- Ge<sub>4</sub>SSe<sub>3</sub> (space group No. 6), -1.5% uniaxial strain along [010]: rev-vdW-DF2 longest Ge–X distance (X = first-shell neighbor) 2.610 angstrom, ⟨ε<sub>⊥</sub>⟩ 0.659 %